At the DFT (PBEsol) level, the band of the O-H stretch of hydrogen-bonded OH bonded to Ga (one mode per cell) on (0001) surface of GaN with three quarters of the outermost gallium atoms bonded to OH and the remainder to H2O (1.0 nm² cell) (remark: not checked against measurements; the slab has an unscreened polarization field) shows an infrared intensity (per cell, field normal to the surface) of 3.6 km/mol. According to harmonic transition-state theory on RPBE//rev-vdW-DF2, Si3H8* → SiH3SiHSiH3* + H* on Si-terminated TiSi(210) (b < c < a) (remark: it probably has a faster way to split) has a log10 of the backward rate constant in s⁻¹ (300 °C, per site at unit coverages) of 7.6 and a log10 of the reaction probability per collision from the gas (300 °C) of -3.1. At the rev-vdW-DF2 level, CH2CCH adsorption on Si-terminated MnP-type RhSi(011), axes ordered b < a < c (remark: this method missed its lab check) shows a formation energy (against CH4(g) and H2(g)) of 3.54 eV. According to ωB97M-V/SMD//B3LYP-D4 with 12 explicit outer waters, the ligand exchange [Cu(NH3)3(H2O)]⁺ + NH3 → [Cu(NH3)4]⁺ + H2O in water (remark: this method missed its lab check; the method's mean absolute error on like measurements is 1.8 log units) has a log10 of the binding constant at 25 °C of -0.5 and a standard Gibbs energy of reaction at 25 °C of 2.7 kJ/mol. According to ωB97M-V//ωB97X-D3(BJ), gaseous IrF6 has a ground-state spin multiplicity of 4. At the HSE06 hybrid DFT level, the N–vacancy complex (N_O–V_O) in argutite (germanium oxide) (charge +2, spin 1/2, about C2v symmetry, nucleus: O with 3 Ge at 1.88 to 1.92 Å, 2.58 Å from the atom with the most spin, mean of 4 alike) shows a principal ¹⁷O hyperfine value (smallest in size) of -1.98 MHz, a principal ¹⁷O hyperfine value (middle in size) of -2.85 MHz, a principal ¹⁷O hyperfine value (largest in size) of -17.0 MHz and a core-polarization part of the isotropic ¹⁷O hyperfine coupling of 3.28 MHz. According to ωB97M(2)//PBE0-D3(BJ), the gas-phase reaction CoBr3 → CoBr2 + Br has a bond dissociation enthalpy at 298 K of 148.6 kJ/mol. According to r2SCAN ΔSCF on r2SCAN+rVV10 geometries, a C atom (bonded to 2 C and 2 Co) of intact adsorbed dicobalt hexacarbonyl tert-butylacetylene on bare amorphous InGaZnO4 (coverage 0.86 per nm²) (remark: not checked against measurements; one small patch, and a learned potential made the glass) has a core-level C 1s binding-energy shift (relative to C bonded to 2 C and 2 Co in gaseous CCTBA) of -0.07 eV, an initial-state part of the C 1s shift (relative to C bonded to 2 C and 2 Co in gaseous CCTBA) of 0.78 eV and a final-state (screening) part of the C 1s shift (relative to C bonded to 2 C and 2 Co in gaseous CCTBA) of -0.85 eV. At the r2SCAN+rVV10//PBE0-D3(BJ) level, the gas-phase reaction Si2Cl6 → SiCl4 + SiCl2 (remark: the same calculation in ωB97M-V missed its lab check on main-group barriers) shows an activation enthalpy at 298 K (one step) of 189.4 kJ/mol. According to rev-vdW-DF2, the reaction Mo(CH2CHCHCH2)2* + O* → Mo(CH2CHCHCH2)(CH2CHCCH2)* + OH* on the Mo(110) surface (remark: this method missed its lab check; the barrier may be far too high, as the path may not begin at the reactant's lowest pose) has an activation barrier from the separately adsorbed reactants of 1.69 eV. At the ωB97M(2)//PBE0-D3(BJ) level, the gas-phase reaction BCl2(OEt) → BHCl2 + MeCHO (remark: not checked against measurements) shows an activation enthalpy at 298 K (one step) of 239.5 kJ/mol. According to PW6B95-D3(BJ)//ωB97X-D3(BJ), the product complex for the gas-phase abstraction reaction AlH(CH3)2 + O → Al(CH3)2 + OH (triplet) (remark: not checked against measurements) has an enthalpy at 298 K relative to the separated reactants of -284.7 kJ/mol. At the r2SCAN+rVV10//rev-vdW-DF2 level, the reaction Al(CH3)2Cl* → Al(CH3)2* + Cl* on Al-terminated γ-TiAl(110) precovered with 8.8 Cl per nm² (1.37 nm² cell) (remark: the same calculation in rev-vdW-DF2 missed its lab check on clean surfaces' barriers; the barrier may be far too high, as the path may not begin at the reactant's lowest pose; the surface itself rearranges; counts from the reactant's rearranged layer; the search may have missed a lower arrangement of the layer; may include a further rebuilding of the surface; the layer is metastable; getting through the layer probably has a higher barrier; the slab's lower magnetic state isn't used) shows an energy of the transition state relative to the gas-phase reactant of 0.59 eV. According to HSE06 on r2SCAN geometries, a Zn atom (bonded to 4 O; 3.52 Å from the defect) at an O vacancy holding one H (charge +1; as H on metal; the missing O was bonded to 1 In and 3 Zn; nearest metals Zn at 1.9 Å, Zn at 2.0 Å, In at 2.3 Å, Zn at 2.4 Å and Zn at 3.1 Å) in amorphous ternary oxide containing indium and zinc in a mole ratio of 1 to 3 (remark: such values missed their lab check; a learned potential made the glass) has a quadrupole coupling C_Q of ⁶⁷Zn of 21.3 MHz. According to PBE0-D3(BJ), the gas-phase reaction Mg(NEt2)2 → Mg(NEt2) + NEt2 has a Mg-N distance to the leaving ligand in the reactant of 1.909 Å, a total Wiberg-Mayer bond order to the leaving ligand of 0.39, a relaxed force constant of the bond that breaks of 251 N/m, a Bader charge on the leaving ligand in the reactant of -0.84 e and an electronic dissociation energy to unrelaxed fragments of 291 kJ/mol. According to scalar-relativistic MP2, the Ti–Nb pair (neutral atoms, isolated) (lowest electronic state found, classical scattering by the repulsive part of the potential, by centre-of-mass energy) (remark: not checked against measurements; less sure, as one determinant describes the pair poorly; far from CCSD(T), as second order isn't enough) has a momentum-transfer cross section (at 100 eV) of 3.69 Å², a momentum-transfer cross section (at 300 eV) of 2.39 Å², a momentum-transfer cross section (at 1000 eV) of 1.32 Å² and a momentum-transfer cross section (at 3000 eV) of 0.657 Å². At the HSE06 ΔSCF level, an Al atom (bonded to 4 O at 1.73 to 1.78 Å; 6.9 Å into the amorphous Al2O3 from the interface) in a stack of (001)Si/Al2O3 structure (remark: atoms' shifts narrowly missed their lab check; one small model of the interface; the frozen core made Al's shifts 12% off in test molecules) shows a core-level Al 2p binding-energy shift (relative to the mean line inside the amorphous Al2O3) of -0.38 eV. At the LAK on r2SCAN+rVV10 geometries level, 2H-MoS2 (P63/mmc) doped on the Mo site to Nb/(Nb + Mo) = 12.5% (2.3×10²¹ cm⁻³) (bulk layered crystal, periodic array of neutral dopants, at the undoped r2SCAN+rVV10 lattice, no spin-orbit coupling) (remark: not checked against measurements) shows an energy of the conduction valley at K relative to the band edge (undoped host) of 0.039 eV. According to a collision-limit estimate on CCSD(T)//PBE0-D3(BJ), the gas-phase reaction Hf(NMe2)3(OEt) → Hf(NMe2)3 + OEt (remark: not checked against measurements) has a log10 of an upper bound on the high-pressure rate constant in s⁻¹ (200 °C) of -38.1, a log10 of an upper bound on the high-pressure rate constant in s⁻¹ (300 °C) of -28.0 and a log10 of an upper bound on the high-pressure rate constant in s⁻¹ (400 °C) of -21.0. According to HSE06 on r2SCAN geometries, an H atom (neighbours Zn at 1.68 Å (which has 3 O), Ga at 1.77 Å (3 O); nearest O at 2.54 and 2.74 Å) at an O vacancy holding one H (charge 0; as H on metal; the missing O was bonded to 1 Ga and 3 Zn; nearest metals Ga at 1.6 Å, Zn at 2.0 Å, Zn at 2.1 Å, Zn at 2.8 Å and Ga at 3.2 Å) in amorphous ternary oxide containing gallium and zinc in a mole ratio of 1 to 5 (remark: not checked against measurements; a learned potential made the glass; this form is never the stable one in HSE06) has an isotropic ¹H hyperfine coupling of 205 MHz, a principal ¹H hyperfine value (smallest in size) of 199 MHz, a principal ¹H hyperfine value (middle in size) of 201 MHz and a principal ¹H hyperfine value (largest in size) of 216 MHz. At the PBEsol on r2SCAN geometries level, a Co substitutional on Mo (Co_Mo) in orthorhombic molybdenum hemicarbide (Mo2C) (space group Pbcn, no. 60) (remark: not checked against measurements) shows a solution energy (against bulk Co and bulk Mo) of 1.14 eV. At the DFT (PBEsol) level, polar orthorhombic (Pca21) ZrO2 with Mg on 6.25% of the cation sites and compensating vacancies on 3.12% of the O sites ((001) film at +2% biaxial strain, one quasi-random Zr30Mg2O62 cell, single domain, axis 1 the long one and 3 along the polarization as counted from fluorite) (remark: not checked against measurements) shows an elastic constant C11 of 231 GPa, an elastic constant C22 of 324 GPa, an elastic constant C33 of 331 GPa, an elastic constant C23 of 106 GPa, an elastic constant C13 of 73 GPa and an elastic constant C12 of 69 GPa. At the RPBE//rev-vdW-DF2 level, CH2C(C)C(C)CH2 adsorbed on Ru(0001) precovered with 11.8 O per nm² (1.02 nm² cell) (remark: the same calculation in rev-vdW-DF2 missed its lab check on clean surfaces) shows a formation energy (against CH4(g) and H2(g)) of 9.79 eV and a change in adsorption energy from the clean surface (positive if weaker) of 2.28 eV. According to r2SCAN+rVV10 on rescaled rev-vdW-DF2 geometries, B in place of one Sc atom 4.8 Å below the Sc-terminated ScSi(010) surface (axes c < a < b, B relaxes off the site) (remark: the same calculation in rev-vdW-DF2 missed its lab check on pure metals; run without spin, though it may be magnetic) has a substitution energy (B taken from gaseous BH3 minus 3/2 H2, Sc returned to solid Sc) of 3.31 eV.